Computed values

| Formula | Symmetry | Case | Functional | Remark | Result |
|---|---|---|---|---|---|
| (001)-oriented CuS surface | Cmcm | 5.3 Å thin film | PBE | - | mean density of states in a window of roughly ±0.2 eV centred on E<sub>F</sub> 0.971 states/eV per atom |
| TiPtSiGe | Pmn21 | (100) surface, 5.4 Å film | PBEsol | doubtful: it includes the strain energy of another functional's geometry | E<sub>surf</sub> 1.7 J/m2 |
| (001)-oriented ordered Al<sub>0.5</sub>Ga<sub>0.5</sub>P surface | Pmmn | 7.2 Å thin film | RPBE | doubtful: it includes the strain energy of another functional's geometry | E<sub>surf</sub> 0.3 J/m2 |
| (001)-oriented NiAl surface | Pmmn | 15.3 Å thin film | r²SCAN | doubtful: it includes the strain energy of another functional's geometry | E<sub>surf</sub> 1.4 J/m2 |
| PdSe | P42/m | Bi substituting for Pd (site 2 of 3), 1 in 16 | PBE | doubtful: the average over energy may be far from the value at the Fermi level itself, and can even change the other way | mean density of states in a window of roughly ±0.4 eV centred on E<sub>F</sub> 0.263 states/eV per atom |
| (11-20)-oriented GaBNP surface | R3m | 9.6 Å thin film | AM05 | - | theoretical electronic band gap 0.9 eV |
| (100)-oriented Ga<sub>3</sub>PAs<sub>2</sub> surface | Imm2 | 8.0 Å thin film | PBE+D3 | - | valence band maximum below the vacuum level 5.1 eV |
| (110)-oriented tetragonal AgInS<sub>2</sub> surface | - | 8.4 Å thin film | LDA | - | valence band maximum below the vacuum level 6.0 eV |
| Zn2SnGeN4 | Pc | - | PBE | - | harmonic mean of the directional hole effective masses 0.339 m_e |
| InGaNAs | P3m1 | - | PBEsol | - | lattice parameter a 3.746 Å; unit-cell edge length c 6.188 Å; density ρ 6.037 g/cc; average nearest-neighbor distance 2.131 Å; min. internuclear distance 1.948 Å |
| B<sub>2</sub>AsSb | P-4m2 | neutral vacancy on the antimony sublattice, supercell size: 32 atoms, reference: pure elements | SevenNet-0 (machine-learned potential) | - | defect formation energy 4.1 eV |
| ordered Sn<sub>0.2</sub>Si<sub>0.3</sub>Ge<sub>0.5</sub> | Imm2 | - | PBE | - | lattice parameter a 4.130 Å; b 20.70 Å; unit-cell edge length c 5.826 Å |
| K2TaSbO6 | P4/mmm | N substituting for O (next to 2 Ta), 8.33% N | optB88-vdW | - | total magnetization of the cell 1.031 μB; largest atomic spin magnetic moment 0.757 μB |
| Be<sub>2</sub>YNbSi<sub>2</sub> | P-3m1 | neutral vacancy on the beryllium sublattice, supercell size: 24 atoms, reference: pure elements | PET-OMat-S (machine-learned potential) | - | defect formation energy 0.9 eV |
| CsAg4Se3 | P4/mmm | Cl substituting for Se (4-fold site), 1 in 12 | r²SCAN | - | mean density of states in a window of roughly ±0.4 eV centred on E<sub>F</sub> 0.340 states/eV per atom |
| Bi<sub>5</sub>SbTe<sub>9</sub> | Cm | nanosheet, 2-layer-thick film | HSE06@PBE | - | theoretical electronic band gap 0.8 eV |